DFT results

| compound | space group | system | theory | remark | result |
|---|---|---|---|---|---|
| a-InGaZnO4 (low density, 4.75 g/cc) | - | In atom (neighbours O at 2.09, 2.16, 2.18, 2.35 and 2.39 Å; nearest metal In at 3.15 Å; 2.32 Å from the defect) at an O vacancy (charge +1; the missing O was bonded to 3 In and 1 Ga; nearest metals In at 2.3 Å, Ga at 2.3 Å, In at 2.4 Å, In at 2.5 Å and In at 3.6 Å) | DFT-r2SCAN | a learned potential made the glass; this form is never the stable one in HSE06 | l = 0 component of the spin population in the atom's PAW augmentation sphere 0.035 electrons; p component of the local spin magnetization in the PAW sphere 0.036 electrons; net spin of d character in the atom's projector augmented-wave sphere 0.010 electrons |
| isolated neutral Ne–Ti diatomic system | - | lowest potential curve found, separated-atom asymptote set to zero | scalar-relativistic MP2 | not checked against measurements | pair interaction energy at an interatomic distance of 0.4 Å 984.2 eV; pair interaction energy at an interatomic distance of 0.45 Å 713.3 eV; pair interaction energy at an interatomic distance of 0.5 Å 515.4 eV; pair interaction energy at an interatomic distance of 0.6 Å 281.1 eV; pair interaction energy at an interatomic distance of 0.7 Å 165.3 eV; pair interaction energy at an interatomic distance of 0.8 Å 104.4 eV |
| WSi2 | I4/mmm | randomly placed B atoms on Si sites, 12.2 per 100 lattice sites, or 18% of the Si sites | r2SCAN on PBEsol geometries | - | g(EF), electronic density of states per atom at the Fermi level 0.26 states/(eV atom) |
| gallium dangling bond back-bonded to three nitrogen atoms near the interface of SiO2 on polar Al0.25Ga0.75N faces | - | 0.6 Å into the Al0.25Ga0.75N from interface 1, the metal face, (0001), of Al0.25Ga0.75N against SiO2, total charge 0, reaction: among the atoms of Ga• + HF, a step that breaks O-H and forms O-H | LC-ωPBE | one path at one site in one model; a more direct path may be much lower; not checked against measurements | ETS − EFS 0.92 eV |
| solid Ir(C5Me5)(allyl)(C2F5) (C2F5 has SMILES F[C-](F)C(F)(F)F) | - | molecular solid, space group: P-1, formula units per primitive cell: 4 | rev-vdW-DF2 | - | volumetric mass density 2.163 g/cc |
| Σ3 (771)//(113) asymmetric [1-10] tilt boundary of a rock-salt MgO bicrystal | - | - | DFT-HSE06 | not checked against measurements | work of separation (W_sep) 2.52 J m⁻² |
| α-quartz SiO2 | - | interstitial copper atom paired with carbon incorporated on the oxygen sublattice (Cu_{i}–C_{O}), charge +1, spin 1, about C1 symmetry, nucleus: O with 2 Si at 1.65 to 1.66 Å and 1 Cu at 2.11 Å, 3.56 Å from the atom with the most spin | r2SCAN on HSE06 geometries | the ground state is unsure; in a test radical the isotropic part was over 25% off the all-electron value | ¹⁷O isotropic hyperfine coupling constant -5.69 MHz; oxygen-17 anisotropic hyperfine constant b, defined by A∥ = a + 2b -1.56 MHz |
| V_O near the SiO2/4H-SiC(11-20) interface | - | interface 1, depth 2.0 Å into a-SiO2, 2 silicon neighbors | TASK | one site in one model; a metastable level in HSE06; the carrier is trapped on other atoms nearby; the same calculation in HSE06 missed its lab check | Fermi level above the 4H-SiC VBM at which charge states 0 and -1 have equal formation energy 2.30 eV |